V6Ni16Si7 in Fm-3m / r2SCAN (remark: the magnetic order is undecided) / maximum magnetic moment on an individual atom: 1.79 μB / spontaneous magnetization: 0.12 T / spin polarization ratio at the Fermi energy (absolute value): 4 % / energy advantage of parallel spin alignment over the best alternative arrangement: -30 meV per magnetic atom
monoclinic Cs2BeAs2 in C2/c / HSEsol / computed minimum direct band gap: 2.19 eV / ρ: 4.47 g/cm3 / energy above the lowest-energy combination of other phases: 130 meV per atom